Crystal  System  Theory  Remark  Result
interstitial Li in amorphous TiN  starting positions at the largest voids, after relaxation, mean over sites  DFT (r2SCAN)  this method missed its lab check; a learned potential made the glass; other atoms move most in some hops; the glass settled further at some sites; some hops end in hardly any well; single hops understate the barrier to diffusion  barrier of the easiest single hop 1.07 eV; solution energy at the easiest hop's saddle (against bulk Li) 0.56 eV
gas-phase RuF2(CO)⁺ production via e⁻ + RuF2(CO)2 → RuF2(CO)⁺ + CO + 2e⁻  -  B2GP-PLYP-D3(BJ)//ωB97X-D3(BJ)  not checked against measurements; a ground state's spin is unsure  thermochemical threshold energy at 0 K 10.86 eV